Computed values

amorphous Ge16Ag13Te71 by r2SCAN+rVV10 (remark: a learned potential made the glass; this method failed its lab check; its conductivities tend to be low) -> Allen-Feldman thermal conductivity at 300 K 0.152 W m-1 K-1, thermal diffusivity coefficient at 300 K 0.119 mm²/s
a-Te-Se-As (19 at.% Se and 17 at.% As, balance Te) by r2SCAN+rVV10 (remark: a learned potential made the glass) -> mass density ρ_m 5.38 g/cm³
amorphous Zr81Ti19 oxide by r2SCAN+rVV10 (remark: a learned potential made the glass; this method failed its lab check; its conductivities tend to be low) -> Allen-Feldman thermal conductivity at 300 K 1.07 W m-1 K-1, thermal diffusivity coefficient at 300 K 0.418 mm²/s
amorphous hafnium magnesium aluminum oxide (Hf0.64Mg0.26Al0.1O1.69) by r2SCAN (remark: a learned potential made the glass) -> ε_s 17.132
a-IGZO (Zn:Ga:In = 61:23:16) by r2SCAN+rVV10 (remark: a learned potential made the glass) -> dens. 5.838 g/cm³, Young's modulus (Y) 99.103 GPa, ⟨CN_cation⟩ 4.533, mean nearest-neighbour bond distance 2.002 Å, formation energy per atom (E_form) -1.705 eV per atom
a-SiC3N0.762 (ρ = 2.196 g/cm³) by r2SCAN+rVV10 (remark: a learned potential made the glass; this method failed its lab check; its conductivities tend to be low) -> vibrational thermal conductivity at 100 K in the Allen–Feldman model 0.402 W m-1 K-1, vibrational thermal conductivity at 150 K in the Allen–Feldman model 0.660 W m-1 K-1, vibrational thermal conductivity at 200 K in the Allen–Feldman model 0.872 W m-1 K-1, vibrational thermal conductivity at 250 K in the Allen–Feldman model 1.04 W m-1 K-1, vibrational thermal conductivity at 400 K in the Allen–Feldman model 1.34 W m-1 K-1, vibrational thermal conductivity at 500 K in the Allen–Feldman model 1.45 W m-1 K-1
amorphous aluminum hafnium oxide (Al0.58Hf0.42O1.71) by r2SCAN+rVV10 (remark: a learned potential made the glass) -> mean Z*_Al 2.95 e, mean Z*_Hf 4.74 e, mean Z*_O -2.16 e
a-Sb-Se-As (33 at.% Se and 21 at.% As, balance Sb) by r2SCAN+rVV10 (remark: a learned potential made the glass; this method failed its lab check; its conductivities tend to be low) -> vibrational thermal conductivity at 600 K in the Allen–Feldman model 0.170 W m-1 K-1